Computed values

r²SCAN+rVV10 on r²SCAN geometries gives cleavage through a sheet of Mn on Al sites in the (10-10) plane of AlN (space group P63mc) (wurtzite structure, 1.62 Mn per nm² or 1 per 4 primitive cells of the plane, neutral cell, cut between atomic planes 1.79 Å apart, with Al and N outermost on both sides) (remark: not checked against measurements; may depend on the slab's thickness) a change in relaxed work of separation per Mn atom (bulk-to-surface segregation energy, negative if embrittling) of -1.36 eV, a relaxed (W_sep − W_sep,pure)/W_sep,pure of -6.7 % and a relaxed work of separation W_sep (both surfaces combined) of 4.89 J/m2.
HSE06 hybrid DFT gives a silicon antisite on the carbon site (Si_C) in 3C-silicon carbide (space group F4̄3m) (3C polytype, charge +1, spin 1/2, about Cs symmetry, nucleus: Si with 3 C at 1.86 to 1.88 Å and 1 Si at 2.16 Å, 2.16 Å from the atom with the most spin, mean of 2 alike) (remark: the isotropic part lacks core polarization) an isotropic HFCC of ²⁹Si of 7.32 MHz and an axial component b of the ²⁹Si hyperfine tensor (A∥ = a + 2b) of -2.94 MHz.
r2SCAN meta-GGA gives an interstitial iodine atom (Iᵢ) in orthorhombic rhodium silicide (space group Pnma) (energetically most favorable site, I dislodges Si and takes its place, 6 Rh and 4 Si around I, host Si moved off regular sites) a d_min(I-Rh) of 2.55 angstrom, a d_min(I-Si) of 2.88 angstrom and a distance from I to the nearest ideal Si lattice site (vacant) of 0.10 angstrom.
HSE06 on r²SCAN geometries gives an O atom (bonded to 1 Ga and 2 Zn; 3.45 Å from the defect) at an O vacancy (charge +2; the missing O was bonded to 1 In, 1 Ga and 2 Zn; nearest metals Zn at 1.5 Å, Ga at 2.3 Å, In at 2.4 Å, Ga at 3.2 Å and Zn at 3.3 Å) in low-density amorphous InGaZnO₄ (5.53 g/cm³) (remark: such values missed their lab check; a learned potential made the glass) a C_Q(¹⁷O) of 5.56 MHz.
HSE06 hybrid DFT gives the fluorine-titanium pair (F_O–Ti_Zr) in monoclinic zirconia (space group P2₁/c) (net charge 0, electron spin 1/2, host O site with 3 bonds to Zr averaging 2.09 Å, symmetry close to C1) a total fluorine spin population of 0.01 electrons, a total oxygen spin population of 0.06 electrons, a total titanium spin population of 0.90 electrons and a total zirconium spin population of 0.02 electrons.
harmonic transition-state theory on r²SCAN+rVV10//rev-vdW-DF2 predicts that the dissociation of adsorbed CH₃C(O)₂CHC(CH₃)O into adsorbed acetylacetonate and adsorbed O on Ir(100) (acac: acetylacetonate) (remark: the same calculation in rev-vdW-DF2 missed its lab check on barriers) has a log10 of the forward rate constant in s⁻¹ at 200 °C of 11.8, a log10 of the forward rate constant in s⁻¹ at 300 °C of 12.1, a log10 of the forward rate constant in s⁻¹ at 400 °C of 12.3 and a log10(k_rev/s⁻¹) at 300 °C, per site at unit coverages of 8.0.
HSE06-D3(BJ)//r²SCAN+rVV10 with a ωB97M-V cluster correction gives the etch step (*Si)2SiBr2 → the surface without it + SiBr2(g) (SiBr2 leaving; once the site has reacted with 1 HBr) on (100) silicon with a 2×1 dimer reconstruction and every dimer atom singly H-terminated (simulation cell of 1.18 nm²) (remark: r2SCAN+rVV10 missed its lab check on barriers; a lower path may exist; the products lie above the transition state; the saddle covers only part of the step) an overall activation barrier including desorption (largest uphill energy difference from any state to a later one) of 3.57 eV.
PBEsol ΔSCF on r²SCAN+rVV10 geometries predicts that a C atom (in C7H11NZr; bonded to H, 2 C and Zr; one of 5 alike) of the adsorbed product of the step O-H* + O-Zr(C5H5)(NMe2)2* → (O)2Zr(C5H5)(NMe2)* + HNMe2 (earlier: ZrCp(NMe2)3 binds at O-H and loses NMe2 as HNMe2) on hydroxyl-terminated α-Al₂O₃(0001) at a bridging OH coverage of 15.3 nm⁻² (adsorbate coverage of 0.73 per nm²) (remark: its lab check passed, but had no case like this; the product may have lower forms) has a C 1s core-level binding energy (CLBE, from the surface's pre-adsorption vacuum level, aligned to one measured peak) of 288.52 eV.
r2SCAN meta-GGA gives interstitial H near the interface of Si3N4 on Si(001) (1.5 Å into the amorphous Si3N4 from interface 2, bonded to 1 N at charge +1, bonded to 1 Si at charge -1) (remark: one site in one model; shallow levels aren't counted) a stable charge q for E_V ≤ E_F ≤ E_C of Si of 1 e.
r2SCAN meta-GGA gives an In atom (bonded to 5 O; 3.86 Å from the defect) at an O vacancy with one H 2.4 Å away (charge -1; as H on metal; the missing O was bonded to 1 In and 2 Ga; the metals nearest to the vacant site are Ga at 1.3 Å, In at 1.9 Å, Ga at 2.2 Å, Ga at 3.6 Å and In at 3.6 Å) in a-InGaO (In:Ga = 1:1) (remark: such values missed their lab check, which had only other elements; a learned potential made the glass; metals trap two of the electrons, and in HSE06 such forms are almost never as stable as charge +1) a ¹¹⁵In quadrupolar coupling constant C_Q of 222 MHz and an asymmetry η_Q of the quadrupole coupling tensor of 0.20.
HSE06 hybrid DFT predicts that an H interstitial near the HfO₂/GaN(0001) interface (N-face (0001̄) GaN/HfO₂ interface 2, 5.1 Å on the GaN side, bonded to 1 N in charge state +1, to 3 Ga in charge state -1) (remark: one site in one model) has a total spin magnetization in charge state +1 of 0.00 μ_B, a nearest-neighbor distance of the H atom, to N, charge state +1 of 1.008 angstrom and a q_IAO(H), charge state +1 of 0.26 e.
transition-state theory on HSE06-D3(BJ)//r²SCAN+rVV10 predicts that the reaction Zn-O-H* + SiCl4 → Zn-O-SiCl3* + HCl (next cycle's ligand exchange; following O-H* + ZnMe2 → O-ZnMe* + CH4 and then O-ZnMe* + H2O → O-Zn(OH)* + CH4; the grafted Zn is bonded to one O and one OH of the surface) on α-cristobalite SiO₂(101) with a single-silanol surface concentration of 4.9 × 10¹⁴ cm⁻² (in-plane supercell area of 1.63 nm²) (remark: r2SCAN+rVV10 missed its lab check on barriers; a higher saddle may lie on the way; other bonds change too) has a log10 of the gas-surface reaction rate per available site (s⁻¹) at a reactant partial pressure of 1 Torr and 100 °C of 2.8, a log10 of the gas-surface reaction rate per available site (s⁻¹) at a reactant partial pressure of 1 Torr and 200 °C of 2.4, a log10 of the gas-surface reaction rate per available site (s⁻¹) at a reactant partial pressure of 1 Torr and 300 °C of 2.2 and a log10 of the gas-surface reaction rate per available site (s⁻¹) at a reactant partial pressure of 1 Torr and 400 °C of 2.1.
rev-vdW-DF2 predicts that ScBr on (010)-oriented ScSi with a mixed Sc/Si terminating layer (crystal axes chosen so that c < a < b) has a q_ads (Bader) of -0.10 e, an adsorption-induced work function shift Δφ for a surface area of 1.16 nm² per adsorbate of 0.44 eV and a highest harmonic vibrational frequency of the adsorbate of 232 1/cm.
HSE06 on r²SCAN geometries gives a Zn atom (bonded to 5 O; 3.92 Å from the defect) at an O vacancy holding two H (charge 0; as two H on metals; the missing O was bonded to 2 In and 2 Zn; nearest metals Zn at 1.9 Å, In at 2.2 Å, In at 2.5 Å, Zn at 2.7 Å and Zn at 3.6 Å) in a-InZnO (In:Zn = 1:5) (remark: such values missed their lab check; a learned potential made the glass) an electric quadrupole interaction constant C_Q(⁶⁷Zn) of 7.4 MHz.
HSE06 on r²SCAN geometries gives a Ga atom (bonded to 5 O; 3.72 Å from the defect) at interstitial H (charge -1; as a hydroxyl; nearest metals Ga at 2.4 Å, Ga at 2.6 Å, Zn at 2.6 Å, Ga at 2.7 Å and Zn at 2.9 Å) in a-GaZnO (Ga:Zn = 5:1) (remark: such values missed their lab check; a learned potential made the glass; metals trap two of the electrons; includes a lasting rearrangement of the glass) a gallium-71 quadrupolar coupling C_Q of 22.2 MHz.
transition-state theory on rev-vdW-DF2 on r²SCAN+rVV10 geometries predicts that one O atom on free-standing monolayer 1H-MoS₂ with two S vacancies, one in each face and as close as they can be (remark: not checked against measurements; bonds of the sheet break open; only between two bound sites, not for getting free; assumes that the spin changes freely; leaving the opening costs more; rough, by a factor of ten or more; no tunnelling) has a lg(k_cross/s⁻¹) for the barrier through the sheet (from the landing site, 25 °C) of -10.0 and a lg(k_cross/s⁻¹) for the barrier through the sheet (from the landing site, 400 °C) of 2.9.
RPBE//rev-vdW-DF2 predicts that the reaction Ru(CH3C(CH2)CC(CH2)CH3)(dmpd)* → Ru(dmpd)* + CH3C(CH2)CC(CH2)CH3* on Ru(10-11) (dmpd: 2,4-dimethylpentadienyl) (remark: this method puts whole depositions too far uphill; close to its periodic image, so may depend on the cell's size) has a ΔE of reaction with adsorbates at infinite separation of -0.86 eV.
r²SCAN+rVV10 gives RuCp2 adsorbed on β-Si3N4(0001) with 6.0 Cl and 6.0 NH per nm² (intact molecule, surface coverage 0.67 nm^-2) an adsorbate net charge from Bader analysis of 0.00 e and a change in vacuum level on adsorption of -0.10 eV.
CCSD(T)//ωB97X-D3(BJ) predicts that the gas-phase reaction Nb(CH₃)₃Cl₂ + HI → Nb(CH₃)₂Cl₂I + CH₄ (remark: the same calculation in ωB97M-V missed its lab check on transition metals' reaction enthalpies) has a ΔH of reaction at 298 K of -148.0 kJ mol⁻¹.
PBEsol ΔSCF on r²SCAN+rVV10 geometries predicts that a C atom (bonded to H and 2 C, and to Si of the surface) of intact adsorbed RuCp2 on bare, unpassivated NiSi(010) (space group No. 62, Pnma setting, b shortest) (adsorbate coverage of 0.89 per nm²) (remark: not checked against measurements; the thin slab distorts; the surface is metastable, as it has a lower form; partly dissociated, with a bond stretched by over 18%) has a C 1s CLS (reference: C bonded to H, 2 C and Ru in RuCp2 gas, adsorbate-free surface WF added) of -1.09 eV.
RPBE on r²SCAN geometries predicts that Sn migration by the interstitial mechanism in HfC (space group Fm-3m) (remark: not checked against measurements) has a 3D migration barrier of 3.54 eV, a transition-state solution energy of Sn, highest saddle, vs. elemental bulk Sn of 13.26 eV, a relative energy of the true interstitial configuration, referenced to the most stable configuration with the atom on a host site of 2.01 eV and an E_m for the direct interstitial mechanism, solute never residing on a host site of 1.52 eV.
r²SCAN+rVV10//rev-vdW-DF2 gives CH₃CH(CH₂)CH₃* on Al/Cu-terminated θ-CuAl₂(101) (remark: the same calculation in rev-vdW-DF2 missed its lab check) a formation energy with CH₄(g) and H₂(g) as reference states of 2.20 eV.
HSE06 hybrid DFT predicts that the fluorine-scandium pair (F_O–Sc_Hf) in HZO (space group Pc) (polar orthorhombic phase, Hf and Zr in alternate (001) planes, charge -1, spin 1/2, on the O site with 2 Hf and 1 Zr at a mean 2.11 Å, about C1 symmetry, nucleus: O with 2 Hf at 2.03 to 2.16 Å and 1 Zr at 2.12 Å, 3.51 Å from the atom with the most spin) has a PAW-sphere p spin population of the atom of 0.015 electrons.
r²SCAN+rVV10 gives an MFM capacitor at V = 0 (film: Pca21 ZrO₂ (111), both electrodes: Ru (0001)) (6 cation planes thick, hcp Ru strained to fit the film, abrupt single-domain model, polarization counted from cubic fluorite, with 1 O removed for each outermost cation at its top interface, polarized away from the top interface, planes counted from the interface that the polarization points away from) (remark: not checked against measurements) a mean Bader charge per cation in cation plane 1 of 2.13 e, a mean Bader charge per cation in cation plane 2 of 2.68 e, a mean Bader charge per cation in cation plane 3 of 2.68 e, a mean Bader charge per cation in cation plane 4 of 2.68 e, a mean Bader charge per cation in cation plane 5 of 2.68 e and a mean Bader charge per cation in cation plane 6 of 2.51 e.